Compound & Space group & System & Method & Remark & Result \\
\hline
niobium carbide & Fm-3m & tensile loading in the [100] direction, uniaxial stress state & RPBE & - & true stress at 1% tensile strain 5.64 GPa; true stress at 2.5% tensile strain 12.9 GPa; true stress at 5% tensile strain 22.3 GPa \\
copper & Fm-3m & ordered alloy with Sb on 1 of 16 Cu sites, neutral Cu15Sb cell of space group Im-3m, uniaxial tension along [110], other stress components relaxed & r2SCAN & - & true stress at 8.8% tensile strain 3.86 GPa; true stress at 10% tensile strain 3.28 GPa \\
ruthenium monosilicide & Pm-3m & uniaxial deformation normal to the (111) planes, Poisson effect suppressed & r2SCAN & past the first instability in r2SCAN & true stress at 9% tensile strain 23.4 GPa; true stress at 12% tensile strain 27.4 GPa; true stress at 15% tensile strain 30.1 GPa; true stress at 18% tensile strain 31.8 GPa; true stress at 21% tensile strain 32.7 GPa; true stress at 24% tensile strain 33.2 GPa \\
vanadium & Im-3m & tensile loading in the [111] direction, uniaxial stress state & r2SCAN & - & true stress at 22.5% tensile strain 23.0 GPa; true stress at 25% tensile strain 25.9 GPa \\
beryllium oxide & P6_3mc & wurtzite, uniaxial tension along [10-10], all other stress components relaxed & RPBE & - & true stress at 1% tensile strain 3.70 GPa; true stress at 2.5% tensile strain 8.99 GPa; true stress at 5% tensile strain 17.1 GPa; true stress at 7.5% tensile strain 24.1 GPa; true stress at 10% tensile strain 29.4 GPa; true stress at 12.5% tensile strain 31.8 GPa \\
platinum dialuminide & Fm-3m & fluorite phase, constant 2 GPa hydrostatic tensile prestress, uniaxial tension along [100] with all other stresses relaxed, stress and strain measured from the prestressed state & RPBE & past the first instability in r2SCAN & true stress at 10% tensile strain 6.73 GPa; true stress at 12.5% tensile strain 8.25 GPa; true stress at 15% tensile strain 10.0 GPa; true stress at 17.5% tensile strain 11.7 GPa; true stress at 20% tensile strain 13.5 GPa; true stress at 22.5% tensile strain 15.5 GPa \\
ruthenium & Fm-3m & uniaxial deformation normal to the (111) planes, Poisson effect suppressed & RPBE & past the first instability in r2SCAN & true stress at 24% tensile strain 46.5 GPa \\
germanium telluride & R3m & polar rhombohedral structure, in uniaxial strain normal to (11-20), lateral lattice held & RPBE & past the first instability in r2SCAN & true stress at 6% tensile strain 3.57 GPa; true stress at 9% tensile strain 4.82 GPa; true stress at 12% tensile strain 5.74 GPa; true stress at 15% tensile strain 6.40 GPa; true stress at 18% tensile strain 6.84 GPa; true stress at 21% tensile strain 7.08 GPa \\
indium phosphide & F-43m & ordered alloy with B on 1 of 8 In sites, cell formula In7BP8, SG F-43m, charge 0, tensile axis [111], other σij = 0 & PBEsol & - & true stress at 6.6% tensile strain 6.57 GPa \\
zinc sulfide & F-43m & tensile loading in the [110] direction, uniaxial stress state & PBEsol & - & true stress at 30% tensile strain 11.3 GPa \\
indium arsenide & F-43m & tensile loading in the [210] direction, uniaxial stress state & r2SCAN & - & true stress at 26.2% tensile strain 9.93 GPa; true stress at 27.5% tensile strain 9.20 GPa \\
titanium nitride & Fm-3m & ordered alloy with Si on 1 of 8 Ti sites, neutral Ti7SiN8 cell of symmetry Fm-3m, in tension along [100], other stresses relaxed & RPBE & - & true stress at 10.6% tensile strain 26.3 GPa; true stress at 11.2% tensile strain 26.0 GPa; true stress at 12.5% tensile strain 24.7 GPa \\
potassium tantalate & Pm-3m & cubic perovskite, uniaxial tensile stress along [110], all other stress components zero & PBEsol & past the first instability in r2SCAN & true stress at 15% tensile strain 36.9 GPa; true stress at 17.5% tensile strain 41.7 GPa; true stress at 20% tensile strain 45.9 GPa; true stress at 22.5% tensile strain 49.5 GPa; true stress at 25% tensile strain 52.6 GPa; true stress at 27.5% tensile strain 55.0 GPa \\
nickel monoaluminide & Pm-3m & uniaxial tension along [100] superimposed on a constant hydrostatic tensile stress of 2 GPa, other stress components relaxed, stress and strain relative to the hydrostatic state & PBEsol & - & true stress at 30% tensile strain 19.1 GPa; true stress at 32.5% tensile strain 22.2 GPa; true stress at 35% tensile strain 25.2 GPa; true stress at 37.5% tensile strain 28.1 GPa \\
dinickel silicide & Pnma & Co2Si prototype, b < a < c setting, [001] tensile loading, other stresses relaxed to zero & RPBE & - & true stress at 20.3% tensile strain 12.9 GPa; true stress at 22.5% tensile strain 5.73 GPa \\
iridium monosilicide & Pnma & MnP prototype, b < a < c setting, [010] tensile loading, other stresses relaxed to zero & PBEsol & - & true stress at 15% tensile strain 9.58 GPa \\
beryllium selenide & F-43m & tensile loading in the [100] direction, uniaxial stress state & RPBE & past the first instability in r2SCAN & true stress at 45% tensile strain 31.8 GPa; true stress at 47.5% tensile strain 32.0 GPa; true stress at 50% tensile strain 32.1 GPa; true stress at 52.5% tensile strain 31.9 GPa; true stress at 55% tensile strain 31.6 GPa; true stress at 57.5% tensile strain 31.1 GPa \\
molybdenum & Im-3m & ordered alloy with La on 1 of 16 Mo sites, uncharged Mo15La ordered cell, symmetry Pm-3m, pulled along [100] under uniaxial stress & PBEsol & - & true stress at 11.2% tensile strain 23.1 GPa; true stress at 12.5% tensile strain 22.2 GPa \\
ZrC & Fm-3m & in tension along [100], other stresses relaxed & PBEsol & past the first instability in r2SCAN & true stress at 25% tensile strain 32.5 GPa \\
tungsten & Im-3m & ordered alloy with Ag on 1 of 16 W sites, uncharged W15Ag ordered cell, symmetry Pm-3m, pulled along [100] under uniaxial stress & PBEsol & - & true stress at 15% tensile strain 21.3 GPa; true stress at 17.5% tensile strain 20.0 GPa \\
zirconium nitride & Fm-3m & [111] tensile test at a constant confining pressure of 4 GPa, other stresses relaxed, stress and strain measured from the hydrostatically compressed state & RPBE & - & true stress at 15% tensile strain 44.7 GPa; true stress at 17.5% tensile strain 51.4 GPa; true stress at 20% tensile strain 57.7 GPa \\
tin disulfide & P-3m1 & 1T, tensile strain along [0001] with all other stresses allowed to relax & r2SCAN+rVV10 & - & true stress at 1% tensile strain 0.25 GPa; true stress at 2.5% tensile strain 0.58 GPa; true stress at 5% tensile strain 0.94 GPa; true stress at 7.5% tensile strain 1.12 GPa; true stress at 8.8% tensile strain 1.23 GPa; true stress at 9.4% tensile strain 1.24 GPa \\
vanadium nitride & Fm-3m & tensile loading in the [110] direction, uniaxial stress state & RPBE & in r2SCAN the structure is unstable, or nearly so, even before it's strained & true stress at 15% tensile strain 29.6 GPa; true stress at 17.5% tensile strain 34.1 GPa; true stress at 20% tensile strain 38.0 GPa; true stress at 22.5% tensile strain 41.0 GPa; true stress at 25% tensile strain 43.4 GPa; true stress at 27.5% tensile strain 45.1 GPa \\
gallium arsenide & F-43m & ordered alloy with Sn on 1 of 8 Ga sites, cell formula Ga7SnAs8, SG F-43m, charge 0, tensile axis [111], other σij = 0 & RPBE & - & true stress at 15% tensile strain 8.13 GPa; true stress at 16.2% tensile strain 8.07 GPa; true stress at 17.5% tensile strain 7.80 GPa \\
cadmium sulfide & P6_3mc & wurtzite, uniaxial tension along [2-1-10], all other stress components relaxed & PBEsol & - & true stress at 15% tensile strain 5.90 GPa; true stress at 17.5% tensile strain 6.28 GPa; true stress at 19.1% tensile strain 6.27 GPa; true stress at 20% tensile strain 6.35 GPa; true stress at 20.3% tensile strain 6.32 GPa; true stress at 20.6% tensile strain 6.32 GPa \\
beryllium telluride & F-43m & tensile loading in the [100] direction, uniaxial stress state & PBEsol & - & true stress at 15% tensile strain 12.1 GPa; true stress at 17.5% tensile strain 14.0 GPa; true stress at 20% tensile strain 15.7 GPa; true stress at 22.5% tensile strain 17.3 GPa; true stress at 25% tensile strain 18.8 GPa; true stress at 27.5% tensile strain 20.1 GPa \\
germanium & Fd-3m & ordered alloy with In on 1 of 16 Ge sites, cell formula Ge15In, SG F-43m, charge 0, tensile axis [111], other σij = 0 & PBEsol & - & true stress at 1% tensile strain 0.98 GPa; true stress at 2.5% tensile strain 2.48 GPa; true stress at 5% tensile strain 4.91 GPa; true stress at 7.5% tensile strain 7.04 GPa; true stress at 10% tensile strain 9.02 GPa; true stress at 12.5% tensile strain 10.8 GPa \\
Cu3Sn & Pmmn & D0a structure, axes b < c < a, in tension along [100], other stresses relaxed & r2SCAN & - & true stress at 10.6% tensile strain 5.78 GPa; true stress at 11.2% tensile strain 5.52 GPa; true stress at 12.5% tensile strain 5.23 GPa \\
NiSi2 & Fm-3m & fluorite-type structure, in tension along [100], other stresses relaxed & PBEsol & past the first instability in r2SCAN & true stress at 55% tensile strain 31.7 GPa; true stress at 57.5% tensile strain 32.0 GPa; true stress at 60% tensile strain 32.2 GPa; true stress at 62.5% tensile strain 32.3 GPa; true stress at 65% tensile strain 32.1 GPa; true stress at 67.5% tensile strain 31.8 GPa \\
Y2O3 & Ia-3 & bixbyite-type structure, in tension along [100], other stresses relaxed & r2SCAN & - & true stress at 1% tensile strain 1.52 GPa; true stress at 2.5% tensile strain 3.91 GPa; true stress at 5% tensile strain 8.23 GPa; true stress at 7.5% tensile strain 12.8 GPa; true stress at 10% tensile strain 17.7 GPa; true stress at 12.5% tensile strain 22.7 GPa \\
aluminum nitride & F-43m & tensile loading in the [100] direction, uniaxial stress state & PBEsol & past the first instability in r2SCAN & true stress at 22.5% tensile strain 59.0 GPa; true stress at 25% tensile strain 65.3 GPa; true stress at 27.5% tensile strain 71.2 GPa; true stress at 30% tensile strain 76.3 GPa; true stress at 32.5% tensile strain 80.6 GPa; true stress at 35% tensile strain 84.2 GPa \\
zinc oxide & P6_3mc & wurtzite, [2-1-10] tension under constant 2 GPa hydrostatic tensile stress, other stress components relaxed, stress and strain relative to the hydrostatic state & r2SCAN & - & true stress at 1% tensile strain 1.24 GPa; true stress at 2.5% tensile strain 3.01 GPa; true stress at 5% tensile strain 5.97 GPa; true stress at 7.5% tensile strain 8.70 GPa; true stress at 10% tensile strain 11.3 GPa; true stress at 12.5% tensile strain 13.7 GPa \\